First-principles data

With r2SCAN meta-GGA, we obtain for LaPdCuSb2 (No. 129) a N(E_F) including spin-orbit coupling of 0.47 per eV per atom.

With r2SCAN meta-GGA, we obtain for HfNbIr2 (No. 123) a N(E_F) including spin-orbit coupling of 0.73 per eV per atom and an atomisation energy per atom including spin-orbit effects of 7.02 eV atom⁻¹.

With r2SCAN meta-GGA, we obtain for ZrIr5P (No. 123) a N(E_F) including spin-orbit coupling of 0.45 per eV per atom and an atomisation energy per atom including spin-orbit effects of 6.48 eV atom⁻¹.

Calculations on CaAu4In (No. 65) with r2SCAN meta-GGA yield a N(E_F) including spin-orbit coupling of 0.33 per eV per atom.